According to PET-OMat-S (machine-learned potential), neutral antisite Ca on the Pd sublattice (10-fold site) in calcium palladium arsenide (Ca2Pd6As3) (P31m) (33-atom supercell, elemental reference states) has a formation energy E_f of -0.36 eV.